1. tetragonal Sn4Mn (I4/mmm, tetragonal): DFT-r2SCAN magnetization M 0.70 μB/atom
2. Zn5SeS4 (I-4m2): a calculation of effective masses (r²SCAN on HSE06's structure, without spin-orbit coupling) absolute CBM offset between spin channels 0.00 eV, energy of the next band above the CBM at the same k-point, relative to the CBM 1.39 eV, minimum VB1–VB2 splitting over states near the VBM 0.00 eV, effective hole mass m_h* along the direction of smallest mass 0.68 m_e, hole effective mass in the heaviest direction 1.24 m_e, splitting between the spin-up and spin-down valence band maxima 0.00 eV
3. orthorhombic AlMnY (Imma, orthorhombic): r²SCAN+rVV10 mass density 4.74 g/cc, decomposition energy (negative if stable) -13 meV/atom, atomisation energy per atom 4.23 eV/atom, DOS at E_F 0.79 per eV per atom
4. cubic HfPbO3(100) surface (Pm-3m, cubic): r²SCAN+rVV10 (remark: from the mean of two faces 1.1 eV apart; a learned potential puts a cut that couldn't be used 0.21 J/m² lower; the crystal distorts in a learned potential) semilocal EA 2.68 eV, E_vac − E_VBM (semilocal DFT) 5.55 eV
5. hexagonal BeDyGe (P-6m2, hexagonal): DFT-r2SCAN mass density 7.58 g/cc, decomposition energy (negative if stable) -68 meV/atom, DOS at E_F 0.39 per eV per atom
6. Zr5RuSb3 (P63/mcm): DFT-r2SCAN shear modulus of elasticity 40 GPa, Young's modulus (Y) 109 GPa
7. monoclinic HfAl12Sr7O24Se2 (Cm, monoclinic): DFT-HSE06 calculated energy band gap 2.03 eV
8. cubic Zn4Te3Se (P-43m, cubic), Al_i defect: a hydrogen-like model (on r²SCAN+rVV10's band mass) (remark: a hydrogen-like estimate) E_C − E_D (DD-RSH-CAM) 0.02 eV
9. orthorhombic Pb3TlPd2(131) surface (Fmm2, orthorhombic): DFT-r2SCAN E_surf 0.51 J/m²
10. cubic BiPtTi6(221) surface (Pm-3, cubic): DFT-r2SCAN E_surf 1.81 J/m²
11. Sr2Mg12Pd7 (P-6): r²SCAN+rVV10 magnetization M 0.00 μB/atom
12. MgAl2Se4 (R-3m), Li on Al's site: the study of a defect in DD-RSH-CAM (with r²SCAN+rVV10's lattice and size correction) DD-RSH-CAM depth of the defect's deepest level from the nearer band edge 1.11 eV
13. Ag8Cd3ZnSi4Te8Se8 (C2): r²SCAN+rVV10 formation enthalpy -0.28 eV/atom
14. orthorhombic AlY3S6(110) surface (Cmc21, orthorhombic): r²SCAN+rVV10 semilocal EA 3.44 eV, E_vac − E_VBM (semilocal DFT) 6.02 eV
15. α-V2Zn2O7 (C2/c, monoclinic), neutral Va_O defect, O-rich growth conditions: DFT-r2SCAN formation energy 4.05 eV
16. SrLa2O4 (Fd-3m): r²SCAN+rVV10 electron density-of-states effective mass 0.51 m_e, hole density-of-states effective mass 8.70 m_e, smallest vertical gap to the next band up among states near the conduction band edge 0.12 eV, electron effective mass in the lightest direction 0.52 m_e, electron effective mass in the heaviest direction 0.52 m_e, absolute CBM offset between spin channels 0.00 eV